First-principles data

Task: estimate the HSE06 result for substitutional germanium on the yttrium site in bixbyite Y2O3 (in its lowest form at each charge) (remark: not checked against measurements).
Answer: lowest principal value of the elastic dipole (positive if it expands the crystal) (charge +1, Fermi level at the valence band top) -10.9 eV, middle principal value of the elastic dipole (positive if it expands the crystal) (charge +1, Fermi level at the valence band top) -10.8 eV and highest principal value of the elastic dipole (positive if it expands the crystal) (charge +1, Fermi level at the valence band top) -5.7 eV

Q: What does r2SCAN give for titanium in an interstitial position in 4H-SiC (in its lowest form at each charge) (remark: not checked against measurements)?
A: The lowest principal value of the elastic dipole (positive if it expands the crystal) (charge +2, Fermi level at the valence band top) is 8.9 eV, the middle principal value of the elastic dipole (positive if it expands the crystal) (charge +2, Fermi level at the valence band top) is 23.0 eV and the highest principal value of the elastic dipole (positive if it expands the crystal) (charge +2, Fermi level at the valence band top) is 23.0 eV.

Task: estimate the r2SCAN result for the hydrogen–germanium complex (H_i–Ge_Si) in β-Si3N4 (P63/m) (in its lowest form at each charge) (remark: not checked against measurements).
Answer: lowest principal value of the elastic dipole (positive if it expands the crystal) (charge +1, Fermi level at the valence band top) 8.4 eV, middle principal value of the elastic dipole (positive if it expands the crystal) (charge +1, Fermi level at the valence band top) 9.4 eV and highest principal value of the elastic dipole (positive if it expands the crystal) (charge +1, Fermi level at the valence band top) 10.9 eV

Q: What does DD-r2SCAN give for the vacancy–germanium complex (V_O–Ge_Zr) in monoclinic ZrO2 (in its lowest form at each charge) (remark: the supercell may bias an open shell's anisotropy; not checked against measurements)?
A: The lowest principal value of the elastic dipole (positive if it expands the crystal) (charge -1, Fermi level at the valence band top) is 1.2 eV, the middle principal value of the elastic dipole (positive if it expands the crystal) (charge -1, Fermi level at the valence band top) is 4.1 eV and the highest principal value of the elastic dipole (positive if it expands the crystal) (charge -1, Fermi level at the valence band top) is 9.0 eV.

Task: estimate the HSE06 result for the hydrogen–silicon complex (H_i–Si_Hf) in Hf1 O4 Zr1 (Pc) (an ordered alloy, in its lowest form at each charge) (remark: not checked against measurements).
Answer: lowest principal value of the elastic dipole (positive if it expands the crystal) (charge -1, Fermi level at the valence band top) 8.5 eV, middle principal value of the elastic dipole (positive if it expands the crystal) (charge -1, Fermi level at the valence band top) 9.3 eV and highest principal value of the elastic dipole (positive if it expands the crystal) (charge -1, Fermi level at the valence band top) 13.5 eV

Task: estimate the HSE06 result for the vacancy–hafnium complex (V_Ga–Hf_In) in Ga1 In1 O4 Zn1 (P2/m) (with its cations ordered, in its lowest form at each charge) (remark: not checked against measurements).
Answer: lowest principal value of the elastic dipole (positive if it expands the crystal) (charge -2, Fermi level at the valence band top) -3.6 eV, middle principal value of the elastic dipole (positive if it expands the crystal) (charge -2, Fermi level at the valence band top) 5.7 eV and highest principal value of the elastic dipole (positive if it expands the crystal) (charge -2, Fermi level at the valence band top) 12.7 eV

Task: estimate the r2SCAN result for substitutional copper on the aluminum site in alpha-Al2O3 (in its lowest form at each charge) (remark: the supercell may bias an open shell's anisotropy; not checked against measurements).
Answer: lowest principal value of the elastic dipole (positive if it expands the crystal) (charge -1, Fermi level at the valence band top) 1.4 eV, middle principal value of the elastic dipole (positive if it expands the crystal) (charge -1, Fermi level at the valence band top) 9.9 eV and highest principal value of the elastic dipole (positive if it expands the crystal) (charge -1, Fermi level at the valence band top) 13.4 eV

Q: What does HSE06 give for B on Si's site next to N on Si's site in diamond cubic Si (Fd-3m) (in its lowest form at each charge)?
A: The lowest principal value of the elastic dipole (positive if it expands the crystal) (charge -1, Fermi level at the valence band top) is -26.4 eV, the middle principal value of the elastic dipole (positive if it expands the crystal) (charge -1, Fermi level at the valence band top) is -26.4 eV and the highest principal value of the elastic dipole (positive if it expands the crystal) (charge -1, Fermi level at the valence band top) is -4.5 eV.

Task: estimate the DD-r2SCAN result for substitutional phosphorus on the silicon site in N2 O1 Si2 (Cmc21) (in its lowest form at each charge) (remark: not checked against measurements).
Answer: lowest principal value of the elastic dipole (positive if it expands the crystal) (charge -1, Fermi level at the valence band top) -3.1 eV, middle principal value of the elastic dipole (positive if it expands the crystal) (charge -1, Fermi level at the valence band top) 6.0 eV and highest principal value of the elastic dipole (positive if it expands the crystal) (charge -1, Fermi level at the valence band top) 14.8 eV

Task: estimate the HSE06 result for interstitial Cu in rhombohedral LaAlO3 (R-3c) (in the lowest form on its migration path) (remark: rough, as the host's stress is far from linear; a rival form or path lies close; not checked against measurements).
Answer: lowest principal value of the elastic dipole (positive if it expands the crystal) (charge +1, Fermi level at the valence band top) 13.2 eV, middle principal value of the elastic dipole (positive if it expands the crystal) (charge +1, Fermi level at the valence band top) 15.6 eV and highest principal value of the elastic dipole (positive if it expands the crystal) (charge +1, Fermi level at the valence band top) 27.5 eV

Q: What does r2SCAN give for hydrogen in an interstitial position in quartz (SiO2) (P3221) (in the lowest form on its migration path) (remark: a rival form or path lies close; not checked against measurements)?
A: The lowest principal value of the elastic dipole (positive if it expands the crystal) (charge -1, Fermi level at the valence band top) is -3.1 eV, the middle principal value of the elastic dipole (positive if it expands the crystal) (charge -1, Fermi level at the valence band top) is 6.6 eV and the highest principal value of the elastic dipole (positive if it expands the crystal) (charge -1, Fermi level at the valence band top) is 8.4 eV.

Q: What does DD-r2SCAN give for Mg on C's site in C (Fd-3m) (in its lowest form at each charge)?
A: The lowest principal value of the elastic dipole (positive if it expands the crystal) (charge 0) is 28.1 eV, the middle principal value of the elastic dipole (positive if it expands the crystal) (charge 0) is 30.0 eV and the highest principal value of the elastic dipole (positive if it expands the crystal) (charge 0) is 35.8 eV.